Computed values

Calculations on a two-dimensional crystal of SSeZr with SCAN yield a CBM depth below vacuum of 5.67 eV. Calculations on the La-Ni-Al compound La2NiAl8 (space group P4/mmm) (sheared by +1.12% between the [001] and [110] axes) with DFT-PBEsol yield a N(E) within ~0.4 eV of EF of 0.397 states/eV per atom. Calculations on lead strontium ruthenium oxide (PbSrRu2O6) (space group Amm2) with DFT-PBEsol yield an atomic volume of 12.0 A^3/atom. Calculations on BCT-zinc oxide ((001)-plane biaxial strain: +2%) with PET-MAD-S 1.6 (machine-learned potential) yield a strain energy Es of 4.250 meV atom⁻¹ and a ⟨σ∥⟩ (tension positive) of 2.828 GPa. Calculations on hafnium silicate (space group Cmmm) (ε_[001] = +0.75%, uniaxial) with PET-OMat-S (machine-learned potential) yield a strain energy Es of 0.654 meV atom⁻¹ and a uniaxial normal stress (compression negative) of 2.626 GPa. With DFT-PBEsol, we obtain for lead tin titanium oxide (Pb2SnTiO6) (space group P4/mmm) a ΔHf of -1.88 eV per atom. With DFT-PBE, we obtain for the Pt-Cu-Al compound Pt2CuAl (space group P4/mmm) ((100)-plane biaxial strain: -1%) a N(E) within ~0.2 eV of EF of 0.192 states/eV per atom, a ⟨vF⟩ of 6.044 10⁵ m/s, a strain energy Es of 2.653 meV atom⁻¹ and a ⟨σ∥⟩ (tension positive) of -3.033 GPa. With PET-OMat-S (machine-learned potential), we obtain for Co2Al13Zn (space group Amm2) (remark: doubtful: it relaxed to a cell whose proportions differ from the given one's by over 8%) a ΔHf of -0.04 eV per atom.